Simulation summary

Within optB88-vdW, ordered Zn0.5Cd0.5O (space group Cm, No. 8) (remark: doubtful: the gap is so narrow that the bands may be crossed or inverted) is found to have a calculated E_gap of 0.14 eV.

Within HSE06+D3(BJ), a free-standing 2D crystal of Hf2ZrTaS8 (space group C2/m, No. 12) (1-layer slab) is found to have a vacuum work function of 5.19 eV.

A nitrogen dopant on a sulfur site (next to 1 Mg and 3 Ti) in Mg2ScTi3S8 (space group R-3m, No. 166) (substitution level 1/16) was studied in DFT (PBEsol), where its substitution energy E_sub equals 0.44 eV.

gadolinium molybdate (space group P-421m, No. 113) was studied in DFT (PBEsol), where its maximum local spin moment equals 6.859 μB.